| Crystal | System | Functional | Remark | Distance of the tellurium atom from its nominal lattice position [Å] |
|---|---|---|---|---|
| Si | substitutional Te impurity, zero net charge | r2SCAN | rough, as its electronic state depends on the k-points | 0.04 |